Calculated properties

* Mg<sub>3</sub>Al<sub>2</sub>O<sub>6</sub> (space group R3m): PBEsol electron band mass 0.34 m₀
* Ti<sub>4</sub>W<sub>5</sub> (space group I4/mmm), uniaxial [100] strain of +2.4%: PET-MAD-S 1.6 (machine-learned potential) elastic strain energy 2.302 meV atom⁻¹, σ (uniaxial, tension positive) 2.041 GPa